Simulation summary

Compound  Space group  Case  Method  Remark  Electron affinity [eV]  experiment
ordered Ga0.5In0.5Sb(11-20) slab  P3m1  4.4 Å film  LDA  -  4.04  -
C2Si(11-20) slab  P3m1  4.4 Å film  HSE03  -  4.81  -
HgSO4(100) slab  Pmn21  16.4 Å film  HSEsol  -  5.63  -
ordered PbS0.2Se0.8(100) slab  Immm  4.4 Å film  PBE  -  3.34  -
ordered W0.5Mo0.5S2  Pmma  freestanding sheet, 2 layers  HSE06  -  3.96  -
alpha-Bi2Se3  -  freestanding sheet, 3 layers  PBE+D3(BJ)  -  5.11  -
BN  P-6m2  freestanding sheet, 4 layers  AM05  doubtful  1.69  BN (cubic, F-43m): electron affinity -0.3 eV
ZB InP(110) slab  -  16.6 Å film  PBEsol  -  4.21  electron affinity 4.38 eV (single crystal, (110) face, photoelectric threshold minus gap)
scheelite-type KO4I(001) slab  -  13.0 Å film  PBEsol  -  5.16  -
Ta2O5  Pmmn  (010) surface, 6.5 Å film  PBEsol  -  3.77  Ta2O5 (phase not stated): electron affinity 3.3 eV
ordered Hf0.5Zr0.5S2  C2/m  freestanding sheet, 1 layer  PBEsol  -  5.58  -
ordered Sc0.5Al0.5N(110) slab  P4/mmm  8.7 Å film  PBEsol  -  2.42  -
SnGe3S5Se3  -  sheet  revPBE  doubtful  5.43  -
In3AsSb2  I-4m2  (100) surface, 9.1 Å film  LAK  -  3.78  -
Cd2Hg3Se2Te3(100) slab  Imm2  4.5 Å film  PBE  -  3.48  -
ordered Si0.5Ge0.5(0001) slab  R-3m  6.4 Å film, hydrogen-capped  PBEsol  -  3.33  -
HfO2(100) slab  Pca21  5.2 Å film  AM05  -  3.13  HfO2 (phase not stated): electron affinity 2.5 eV
Ca2NI  R-3m  (11-20) surface, 7.5 Å film  PBEsol  -  2.10  -
3R-WS2  -  freestanding sheet, 2 layers  r2SCAN  doubtful  3.88  -
In3GaSe3S  Pm  freestanding sheet, 2 layers  LDA  doubtful  4.84  -
Cd2ZnSeTe2(010) slab  Imm2  10.9 Å film  PBE0@PBE  -  3.34  -
B1 CsI(110) slab  -  11.1 Å film  HSE06@PBE  -  1.49  CsI (Pm-3m): electron affinity 0.1 eV
orthorhombic BaI2(001) slab  -  10.8 Å film  HSE06@PBE  -  2.24  -
SnSiO4  Cmmm  (010) surface, 13.0 Å film  PBE  -  5.91  -
NiNbO4(001) slab  P2/c  9.9 Å film  PBEsol  -  6.71  -
Li2AuP  P63/mmc  (0001) surface, 3.9 Å film  r2SCAN+SOC  -  1.37  -
Al3InAsSb3(11-20) slab  R3m  17.3 Å film  rev-vdW-DF2  -  4.30  -
Ge2SeTe  Cm  (010) surface, 6.1 Å film  WC  -  4.23  -
wurtzite HgS(10-10) slab  -  14.7 Å film  PBE  -  5.28  -
ordered Ga0.8Al0.2P(100) slab  Imm2  3.9 Å film  PBEsol  -  3.73  -
Cd5S4Se  R3m  (11-20) surface, 6.2 Å film  AM05  -  3.72  -
GaAl2NP2(100) slab  I-4m2  5.5 Å film  PBE  -  4.67  -